Crystal; Case; Functional; Remark; Result
Σ = 5 (210) symmetric tilt boundary about [001] in fcc copper decorated with substitutional molybdenum; 30-site bicrystal, 3.6 Å wide at its narrowest, GBs every 12 Å, one Mo atom per 0.14 nm² of GB, strained along the GB normal at 0 K with lateral lattice constants fixed, ε = 0 at the pristine bicrystal length, positive = tensile; r²SCAN; -; "tensile stress at 18% strain 19.0 GPa; tensile stress at 21% strain 20.2 GPa; tensile stress at 24% strain 20.9 GPa; tensile stress at 25.5% strain 21.1 GPa; tensile stress at 26.25% strain 21.1 GPa"
substitutional Tl solute at the (221)[1-10] Σ9 symmetric tilt grain boundary of fcc Au; 76-site bicrystal, 5.8 Å wide at its narrowest, GBs every 13 Å, one Tl atom per 0.51 nm² of GB, strained along the GB normal at 0 K with lateral lattice constants fixed, ε = 0 at the pristine bicrystal length, positive = tensile; r²SCAN; "not fully relaxed; a rearranged structure's, as it has already given way in part"; tensile stress at 18% strain 4.5 GPa
hcp Ru, (11-21)[1-100] symmetric tilt GB; loaded normal to the GB at 0 K, lateral dimensions fixed, 40-site bicrystal, minimum width 4.7 Å, GB spacing 13 Å, 450 eV cutoff, strain relative to the clean bicrystal length, tension positive; r²SCAN; not fully relaxed; "tensile stress at 12.75% strain 24.5 GPa; tensile stress at 13.5% strain 20.6 GPa; tensile stress at 15% strain 24.0 GPa"
interstitial N at the Σ5 (310)[001] symmetric tilt grain boundary in bcc Mo; 52-site bicrystal, 5.2 Å wide at its narrowest, GBs every 13 Å, one N atom per 0.31 nm² of GB, strained along the GB normal at 0 K with lateral lattice constants fixed, ε = 0 at the pristine bicrystal length, positive = tensile; r²SCAN; -; tensile stress at 12% strain 24.4 GPa